| compound | space group | system | functional | remark | result |
|---|---|---|---|---|---|
| Mg2AgZn2Hg | C2/m | +0.75% biaxial strain in the (001) plane | DFT-HSE06 | doubtful | E_strained − E_unstrained 0.934 meV per atom |
| InGa3N4 | P-43m | +2% uniaxial strain along [110] | SevenNet-0 (machine-learned potential) | - | E_strained − E_unstrained 3.041 meV per atom; σ_uniaxial (tensile > 0) 3.800 GPa |
| CdInPSe | R3m | -1.5% uniaxial strain along [0001] | DFT-r2SCAN | - | E_strained − E_unstrained 1.783 meV per atom; σ_uniaxial (tensile > 0) -1.288 GPa |
| cubic SrTiO3 | Pm-3m | +3.38% shear strain between [110] and [001] | PET-OMAD-S+D3(BJ) (machine-learned potential) | - | E_strained − E_unstrained 4.727 meV per atom; shear stress τ 3.896 GPa |
| wurtzite CdO | - | +2% uniaxial strain along [1-100], other dimensions held | SOGGA | - | E_strained − E_unstrained 2.600 meV per atom; σ_uniaxial (tensile > 0) 2.756 GPa |
| L12 CrPt3 | Pm-3m | +1.5% biaxial strain in the (110) plane | PET-OMat-S (machine-learned potential) | - | E_strained − E_unstrained 7.471 meV per atom; half-trace of the in-plane stress tensor (compression negative) 5.286 GPa |
| LaFClI | R3m | +1.5% biaxial strain in the (0001) plane, other dimensions held | r2SCAN+D3(BJ) | - | E_strained − E_unstrained 4.934 meV per atom; half-trace of the in-plane stress tensor (compression negative) 1.837 GPa |
| B5PAsSb3 | R3m | -1.5% biaxial strain in the (10-10) plane | DFT-r2SCAN | - | E_strained − E_unstrained 6.916 meV per atom; half-trace of the in-plane stress tensor (compression negative) -4.764 GPa |
| hcp Ru | P6_3/mmc | -1.5% uniaxial strain along [11-20] | DFT-PBEsol | doubtful | E_strained − E_unstrained 5.186 meV per atom |
| InGa5P3Sb3 | P3m1 | -3% biaxial strain in the (11-20) plane | DFT-PBEsol | - | E_strained − E_unstrained 15.48 meV per atom; half-trace of the in-plane stress tensor (compression negative) -3.242 GPa |
| Sr2CAs2ClBr | Cm | -1.5% uniaxial strain along [010] | DFT-PBEsol | - | E_strained − E_unstrained 0.391 meV per atom; σ_uniaxial (tensile > 0) -0.291 GPa |
| hafnium tin platinum sulfide (HfSn2PtS8) | C2/m | +3% biaxial strain in the (100) plane, other dimensions held | DFT-PBEsol | - | E_strained − E_unstrained 10.41 meV per atom; half-trace of the in-plane stress tensor (compression negative) 2.353 GPa |